formula; space group; theory; result
La2O; P4/mmm; r2SCAN; "C11 102 GPa; C12 52.9 GPa; C13 62.0 GPa; C33 111 GPa; C44 39.9 GPa; C66 24.9 GPa"
Rb3UI2Cl6; C2/m; r²SCAN+U; "nearest-neighbour U–Cl distance 2.52 Å; nearest-neighbour Rb–Cl distance 3.38 Å; nearest-neighbour Rb–I distance 3.55 Å"
Sc8Se; P-62m; r2SCAN; "C11 107 GPa; C12 41.3 GPa; C13 34.5 GPa; C33 119 GPa; C44 52.5 GPa"
germanium(II) sulfide; P2_12_12_1; r2SCAN; nearest-neighbour Ge–S distance 2.39 Å
Y2ZrS5; Cmcm; r²SCAN+rVV10; "ΔE_hull 120 meV atom⁻¹; atomization energy per atom 5.85 eV per atom; crystal density 3.32 g/cm3"
CaCu3Cr2Sb2O12; Pn-3; r²SCAN+U; "electron effective mass for density of states calculations 8.6 m_e; conduction-band effective DOS at 300 K 6.3e+20 cm⁻³; energy difference from the first conduction band to the next with the same spin 0.00 eV; E_CBM(opposite spin) − E_CBM 1.34 eV; hole effective mass m_p* 2.4 m_e; hole DOS effective mass 2.9 m_e"
Mg3BiSb; P3m1; r²SCAN+rVV10 shifted to the HSE06 gap; "n_o(589 nm) 4.50; refractive index n_c at 589 nm 4.90"
Rb2OsCl5F; I4mm; r²SCAN+rVV10; "electron effective mass for density of states calculations 16 m_e; conduction-band effective DOS at 300 K 1.6e+21 cm⁻³; energy difference from the first conduction band to the next with the same spin 0.00 eV; hole effective mass m_p* 2.4 m_e; hole DOS effective mass 3.7 m_e; effective DOS N_v (T = 300 K) 1.8e+20 cm⁻³"
TiPd8Sb2; Immm; r2SCAN; "CIELAB lightness L* 82; redness (a*) 0.00; color parameter b* 2; C* (CIELAB color) 2"
Ce6N5; C2/m; r2SCAN; V/N 18 A^3/atom
C28H38Br2Cu2N2P2PtS2; P-1; r²SCAN+rVV10; "C11 17.1 GPa; C12 8.3 GPa; C13 6.2 GPa; C22 20.1 GPa; C23 10.2 GPa; C33 15.5 GPa"
Cu7Ag2Au2; P-1; r2SCAN; heat of formation 0.1 eV per atom